Computed values

When Ag₂FeSe₄Sn (Pmn2₁) is calculated with GGA-PBEsol, the largest local spin magnetic moment μ_spin is 3.029 μ_B. When Ba₃Fe₂InO₉ (P-3m1) is calculated with r2SCAN meta-GGA, the unit-cell edge length a is 5.664 angstrom and the lattice constant c is 6.962 angstrom. We ran MACE-MPA-0 (machine-learned potential) on N₄Nb₃O₄Ta (Cm) and found that its bulk modulus is 192 GPa. When a Ni_Rh center in Mg₂RhSn (P6₃/mmc) (1 of 8 replaced) is calculated with MACE-MPA-0 (machine-learned potential), the substitutional energy is 0.87 eV. When ZrIrCuGa (F-43m) is calculated with r2SCAN meta-GGA, the DOS within ~0.4 eV of E_F is 0.590 states/eV per atom. When HfZr2TiO8 (Imm2) is calculated with HSE06 hybrid DFT, the calculated minimum direct band gap is 4.306 eV. When a Ni_Cu center in CuSr₂ (I4/mcm) (1 of 8 replaced) is calculated with PET-OMat-S (machine-learned potential), the substitutional energy is 0.21 eV. We ran vdW-DF2 on NiRhTa (C2) and found that its DOS within ~0.4 eV of E_F is 0.684 states/eV per atom. When a film with its surfaces parallel to the (110) planes of IrMnTi₄ (approximately 8 Å thick, with Cu on the outermost Ir sites) is calculated with HISS, the WF is 4.21 eV. When the (10-10) face of AlSr (P6₃/mmc) (t_film = 3.9 Å) is calculated with GGA-PBEsol, the WF is 3.12 eV. We ran r2SCAN meta-GGA on Zr8N2O (C2/m) and found that its DOS within ~0.4 eV of E_F is 0.561 states/eV per atom. When a film with its surfaces parallel to the (111) planes of Al₂CY₆ (thickness ≈ 11 Å, indices referred to the ordered cell) is calculated with GGA-PBEsol, the DOS within ~0.2 eV of E_F is 0.740 states/eV per atom. We ran r2SCAN meta-GGA on LaMn₄Sn₄Y₂ (Immm) and found that its average distance d_avg from Y to the 6 nearest atoms is 3.254 angstrom. We ran HLE17 on a Vac_O[0] center in Br₄ORbV (C2) (28-atom simulation cell) and found that its calculated HOMO-LUMO energy gap ΔE_HL is 0.356 eV. When Co₃Ge₄RuSr₂ (C222) is calculated with r2SCAN meta-GGA, the unit-cell edge length a is 5.760 angstrom, the lattice constant b is 5.761 angstrom and the lattice constant c is 10.80 angstrom. We ran GGA-PBEsol on the (110) face of AgCuY (I4mm) (t_film = 10.0 Å) and found that its specific surface energy is 1.08 J/m^2. When NiPdPt₂Zr₄ (Pm) is calculated with N12, the V/N is 18.1 Å³/atom. We ran GGA-PBEsol on AlNbNiRu (F-43m) and found that its elastic constant C44 is 94.96 GPa and its ν_VRH is 0.422. When the (010) face of O₄Sr₂Zr (Pbam) (t_film = 5.1 Å) is calculated with HSE06+BSE, the ground-state direct-exciton binding energy is 1.427 eV and the photon energy of the first optically allowed exciton resonance is 2.707 eV. We ran HSE06+D3(BJ) on an As_S center (site 5 of 5) in Hf₂S₅Se₃Zr₂ (P3m1) (1 of 15 replaced) (remark: doubtful) and found that its total spin magnetic moment of the cell is 0.500 μ_B and its largest local spin magnetic moment μ_spin is 0.133 μ_B. We ran GGA-PBEsol on a neutral V vacancy (14-fold site) in V3WMn4 (Pmmm) (32-atom cell, from the pure elements) and found that its E_f is 3.27 eV. When the (11-20) face of As₄Ga₄InP (R3m) (t_film = 6.0 Å) is calculated with r2SCAN+D3(BJ)-ATM, the CBM depth below vacuum is 4.70 eV. We ran r2SCAN+rVV10 on a Ga_Pt center in CsF₆HPt (C2) (1 of 4 replaced) and found that its total spin magnetic moment of the cell is 1 μ_B and its largest local spin magnetic moment μ_spin is 0.188 μ_B. When the (101) face of GaGe₂V₅ (I4/mcm) (t_film = 8.5 Å) is calculated with HSE06 hybrid DFT, the WF is 4.33 eV.